| crystal | symmetry | theory | result |
|---|---|---|---|
| CsSnGaCl6 | P312, no. 149 | PBEsol+D3(BJ) | cell volume per atom 32.1 Å3/atom |
| Nb3MoW | Cmcm, no. 63 | HSEsol | cell volume per atom 16.5 Å3/atom |
| MgBe2ZnS4 | P-42m | PBEsol+U | elastic tensor component C33 126.2 GPa; elastic tensor component C44 46.44 GPa; maximum zone-centre vibrational frequency of the computational cell 560.5 cm⁻¹; ν_H 0.298; speed of sound (longitudinal, polycrystalline) 6.768 km/s; transverse elastic wave velocity in the polycrystal 3.628 km/s |
| Al4Si4AsP3 | Cm, no. 8 | r2SCAN | formation enthalpy -0.42 eV/atom |